{"formula": "amorphous SiO2 surface bearing 4.1 OH groups per nm²", "case": "reaction O-H* + Ru(C6H6)(chd) → O-Ru(C6H6)(chd·H)* (Ru(C6H6)(chd) = (benzene)(1,3-cyclohexadiene)ruthenium) at a full inhibitor layer of acetic acid (bound by AcOH + OH* → C2H3O2* + H2O; 3.4 per nm²), less one molecule per cell,, in-plane cell area 1.45 nm²", "xc": "optB88-vdW//r²SCAN+rVV10", "remark": "not checked against measurements; a spectator ligand has slipped on or left its metal; an unconfirmed saddle; one patch of a glass that a learned potential made; the slab has a lower form", "apparent activation energy relative to the separated reactants [eV]": 0.51, "transition-state energy relative to the adsorbed state [eV]": 1.44, "TS energy on the inhibited surface relative to that on the uninhibited surface, each at its best site [eV]": 1.04}
{"formula": "amorphous Al2O3 surface bearing 7.2 OH groups per nm²", "case": "reaction O-H* + AlMe2(OiPr) → O-AlMe2* + iPrOH (AlMe2(OiPr) = isopropoxodimethylaluminium) at a full inhibitor layer of bis(dimethylamino)dimethylsilane (bound by SiMe2(NMe2)2 + H* → SiC4H12N* + C2H7N; 1.8 per nm²), less one molecule per cell,, in-plane cell area 1.11 nm²", "xc": "ωB97M-V//r²SCAN+rVV10", "remark": "not checked against measurements; one patch of a glass that a learned potential made; the slab has a lower form", "apparent activation energy relative to the separated reactants [eV]": -1.57, "transition-state energy relative to the adsorbed state [eV]": 0.99, "TS energy on the inhibited surface relative to that on the uninhibited surface, each at its best site [eV]": 0.75, "reaction energy from the separated reactants to the adsorbed products [eV]": -2.14, "reaction energy to the fully separated products, referenced to the separated reactants [eV]": -1.12}
{"formula": "amorphous HfO2 with 6.7 OH per nm²", "case": "reaction O-H* + Hf(MeCp)2Me(OMe) → O-Hf(MeCp)2Me* + MeOH (Hf(MeCp)2Me(OMe) = methoxo(methyl)bis(methylcyclopentadienyl)hafnium) at a full inhibitor layer of bis(dimethylamino)dimethylsilane (bound by SiMe2(NMe2)2 + H* → SiC4H12N* + C2H7N; 1.7 per nm²), less one molecule per cell,, 1.19 nm² cell", "xc": "r²SCAN+rVV10", "remark": "not checked against measurements; one patch of a glass that a learned potential made", "apparent activation energy relative to the separated reactants [eV]": -0.36, "transition-state energy relative to the adsorbed state [eV]": 1.04, "TS energy on the inhibited surface relative to that on the uninhibited surface, each at its best site [eV]": 0.35, "reaction energy to the fully separated products, referenced to the separated reactants [eV]": -0.20}
{"formula": "organosilicate glass (SiCOH) with one methyl group to each Si (modelled as Si22C22O33H66)", "case": "reaction Si-CH3 + H2O → Si-OH + CH4 of one molecule with one Si-CH3 bond, mean over 3 typical bonds", "xc": "rev-vdW-DF2 on r²SCAN+rVV10 geometries", "remark": "barely checked against measurements; the glass is a bond-switching model; probably about 0.2 eV too low, to judge by coupled cluster on molecules", "TS energy (relative to the isolated molecule and bare glass) [eV]": 1.79, "ΔE‡ relative to the molecule's lowest minimum beside the bond [eV]": 2.02}
{"formula": "NH2/NH-terminated amorphous Si3N4 (4.3 NH2/nm², 4.3 NH/nm²)", "case": "reaction [CHO2]* + Ru(EtCp)2 → EtCp* + [CHO2]Ru(EtCp) (Ru(EtCp)2 = bis(ethylcyclopentadienyl)ruthenium) at a full inhibitor layer of HCOOH (bound by HCOOH + NH2* → CHO2* + NH3; 4.3 per nm²), less one molecule per cell,, in-plane cell area 1.16 nm²", "xc": "ωB97M-V//r²SCAN+rVV10", "remark": "not checked against measurements; a higher saddle may lie on the way; from a constrained structure, not a true saddle; its edge-sharing tetrahedra may be unusually reactive; one patch of a glass that a learned potential made; the slab has a lower form", "apparent activation energy relative to the separated reactants [eV]": 3.32}
{"formula": "bare Pt(111) surface", "case": "reaction Mo(cht)(CO)3 → Mo(cht)(CO)2* + CO* (Mo(cht)(CO)3 = tricarbonyl(cycloheptatriene)molybdenum), in-plane cell area 1.07 nm²", "xc": "RPBE//r²SCAN+rVV10", "remark": "r2SCAN+rVV10 missed its lab check on barriers; its electronic state is in doubt", "apparent activation energy relative to the separated reactants [eV]": -0.17}
{"formula": "bare Ru(0001) surface", "case": "reaction Ru(tmm)(CO)3 → C7H5O3Ru* + H* (by C-H scission; Ru(tmm)(CO)3 = tricarbonyl(trimethylenemethane)ruthenium) at a full inhibitor layer of 1,2,4-triazole (bound by triazole → C2H3N3*; 3.8 per nm²), in-plane cell area 1.57 nm²", "xc": "r²SCAN+rVV10", "remark": "not checked against measurements", "apparent activation energy relative to the separated reactants [eV]": 0.43, "transition-state energy relative to the adsorbed state [eV]": 1.17, "TS energy on the inhibited surface relative to that on the uninhibited surface, each at its best site [eV]": 4.07, "reaction energy from the separated reactants to the adsorbed products [eV]": -0.28}
{"formula": "clean TiN(100)", "case": "reaction [CH3O]* + Mo(PhEt)2 → [CH3O]Mo(PhEt)* + PhEt (Mo(PhEt)2 = bis(ethylbenzene)molybdenum) at a full inhibitor layer of trimethoxy(propyl)silane (bound by Si(nPr)(OMe)3 → SiC5H13O2* + CH3O*; 1.7 per nm²), less one molecule per cell,, in-plane cell area 1.78 nm²", "xc": "rev-vdW-DF2//r²SCAN+rVV10", "remark": "not checked against measurements; from a constrained structure, not a true saddle; its electronic state is in doubt", "apparent activation energy relative to the separated reactants [eV]": 1.74, "transition-state energy relative to the adsorbed state [eV]": 2.55}
{"formula": "hydrogenated amorphous silicon nitride (SiN:H) with 20% H (modelled as Si44N62H26)", "case": "reaction Si-N + NH3 → Si-NH2 + H-N of one molecule with one Si-N bond, at one 1.71 Å bond picked as typical, with the attacked Si bonded to 4 N, and the leaving N to 3 Si at angles of 111° and 131° to the bond", "xc": "r²SCAN on r²SCAN+rVV10 geometries", "remark": "barely checked against measurements; the glass is a bond-switching model; probably about 0.2 eV too low, to judge by coupled cluster on molecules; the attacked bond doesn't fully break", "TS energy (relative to the isolated molecule and bare glass) [eV]": 3.65, "ΔE‡ relative to the molecule's lowest minimum beside the bond [eV]": 2.36}
{"formula": "fluorinated silica glass (SiOF) at 7 at.% F (simulated as Si36F8O68)", "case": "reaction Si-O + H2O → Si-OH + H-O of one molecule with one Si-O bond, at one Si–O–Si bridge of 123° chosen for a low-energy transition state and product, scissile bond 1.63 Å, 4 O around the attacked Si, 2 Si around the leaving O", "xc": "r²SCAN on r²SCAN+rVV10 geometries", "remark": "barely checked against measurements; the glass is a bond-switching model; probably about 0.2 eV too low, to judge by coupled cluster on molecules", "TS energy (relative to the isolated molecule and bare glass) [eV]": 0.65, "ΔE‡ relative to the molecule's lowest minimum beside the bond [eV]": 0.87}
{"formula": "bare W(110) surface", "case": "reaction Ru(tmm)(CO)3 → C7H5O3Ru* + H* (by C-H scission; Ru(tmm)(CO)3 = tricarbonyl(trimethylenemethane)ruthenium) at a full inhibitor layer of trimethoxy(propyl)silane (bound by Si(nPr)(OMe)3 → SiC5H13O2* + CH2O* + ½ H2; 2.0 per nm²), less one molecule per cell,, in-plane cell area 1.48 nm²", "xc": "rev-vdW-DF2//r²SCAN+rVV10", "remark": "not checked against measurements; the reference layer relaxed to a lower form", "apparent activation energy relative to the separated reactants [eV]": -3.84, "transition-state energy relative to the adsorbed state [eV]": 0.16, "TS energy on the inhibited surface relative to that on the uninhibited surface, each at its best site [eV]": 1.16, "reaction energy from the separated reactants to the adsorbed products [eV]": -4.66}
{"formula": "bare Cu(111) surface", "case": "reaction Ru(EtCp)2 → Ru(EtCp)* + EtCp* (Ru(EtCp)2 = bis(ethylcyclopentadienyl)ruthenium) at a full inhibitor layer of trichloro(propyl)silane (bound by Si(nPr)Cl3 → SiC3H7Cl2* + Cl*; 2.0 per nm²), in-plane cell area 1.48 nm²", "xc": "optB88-vdW//r²SCAN+rVV10", "remark": "not checked against measurements; a surface atom is drawn up, over an unknown barrier; from a constrained structure, not a true saddle; the inhibitors move aside, over an unknown barrier", "apparent activation energy relative to the separated reactants [eV]": 1.28, "transition-state energy relative to the adsorbed state [eV]": 2.38, "TS energy on the inhibited surface relative to that on the uninhibited surface, each at its best site [eV]": 1.51}